LAK ΔSCF on r2SCAN geometries gives an O atom (of a hydroxyl; neighbours Ga at 1.93 Å (which has 4 O), In at 2.35 Å (6 O); H at 0.975 Å; 0.97 Å from the defect) at interstitial H (charge +1; as a hydroxyl; nearest metals Ga at 2.4 Å, In at 2.6 Å, In at 2.8 Å, Zn at 2.9 Å and Ga at 3.1 Å) in amorphous InGaZnO4 quenched at 270 K/ps (remark: a learned potential made the glass; without the cell's charged background, about 0.2 eV higher per unit of positive charge) an O 1s binding energy relative to the average for oxygen in the defect-free film of 2.13 eV.